rev-vdW-DF2 predicts that the band of the C-O stretch of CO bonded to Ru (the higher in wavenumber of 2 such; one mode per cell) at the reacting site before the step O-Ru(C5H5)(CO)2* + H2O → O-Ru(OH)(CO)2* + CpH (earlier: RuCpEt(CO)2 binds at O-H and loses Et as C2H6) on SiO2(101) (α-cristobalite, 4.9 single silanols/nm²) (1.6 nm² per periodic cell) (remark: such values missed their lab check in r2SCAN+rVV10) has an ω_harm of 2038 cm-1.
rev-vdW-DF2 predicts that the band of the symmetric Si-Cl stretch of Cl bonded to Si (mixed with the Si-Si stretch of Si bonded to three Cl and Si; motion of the slab's own bonds; one mode per cell) at the reacting site after the step SiCl2(g) + Cl* → SiCl3* (at a surface Si atom) on Cl-covered Si(001)-2×1 (2.4 nm² cell) (remark: the product may have lower forms; less sure, as it couples to atoms that were held) has an ω_harm of 381 cm-1.
PBEsol at r2SCAN's lattice predicts that a H–Ta defect pair (H_i–Ta_Hf) in o-hafnia [Pca21] (charge -3, C1 symmetry, local vibrational mode: the highest of 3) has a harmonic vibrational wavenumber of 1863 cm-1.
PBEsol gives the band of the symmetric N-H stretch of weakly hydrogen-bonded NH2 bonded to Hf and Si (mixed with the symmetric N-H stretch of weakly hydrogen-bonded NH2 bonded to Si; one mode per cell) at the reacting site after the step N-H* + HfCl4 → N-HfCl3* + HCl on amorphous Si3N4 slab bearing 4.3 NH2 and 4.3 NH per square nanometer of surface (1.2 nm² per periodic cell) (remark: such values missed their lab check in r2SCAN+rVV10; one small patch, and a learned potential made the glass; the product may have lower forms) an ω_harm of 3358 cm-1.
rev-vdW-DF2 gives the band of the O-H stretch of hydrogen-bonded OH bonded to two Al (the higher in wavenumber of 2 such; 2 modes per cell) at the reacting site after the step O-H* + MoOCl4 → O-MoOCl3* + HCl on hydroxylated α-Al2O3(0001), with 15.3 bridging OH per nm² (1.4 nm² cell) (remark: such values missed their lab check in r2SCAN+rVV10; the product may have lower forms) an intensity-weighted band center in the harmonic approximation of 3572 cm-1.
r2SCAN+rVV10 gives the band of the C-H stretch of CH bonded to two C and Pt (the higher in wavenumber of 2 such; 3 modes per cell) at the reacting site after the step Pt(MeCp)Me3 → Pt(MeCp)Me2* + Me* on Ru(0001) + 1/4 ML O (hcp hollows, 2×2) (1.0 nm² per periodic cell) (remark: such values missed their lab check in r2SCAN+rVV10; the product may have lower forms) an intensity-weighted band center in the harmonic approximation of 3222 cm-1, a Morse-estimated fundamental ν01 of 3097 cm-1 and a harmonic frequency with H replaced by D of 2387 cm-1.
HSE06 at r2SCAN's lattice gives a Si–In defect pair (SiGa–InGa) in gallium nitride (charge +1, C1 symmetry, local vibrational mode: the 3rd highest of 7, mainly a stretch of N-Si) (remark: may lie within the host's longitudinal optical band) a harmonic vibrational wavenumber of 779 cm-1.
PBEsol gives the band of the rock of CH3 bonded to C (mixed with the C-C stretch of CH3 bonded to C; the 3rd highest in wavenumber of 3 such; 2 modes per cell) at the reacting site before the step O-H* + O-SiH2(NHtBu)* → (O)2SiH2* + tBuNH2 (earlier: SiH2(NHtBu)2 binds at O-H and loses NHtBu as tBuNH2) on a-InGaZnO4 terminated by OH at an areal density of 6.9 nm⁻² (1.2 nm² per periodic cell) (remark: such values missed their lab check in r2SCAN+rVV10; one small patch, and a learned potential made the glass) an intensity-weighted band center in the harmonic approximation of 906 cm-1.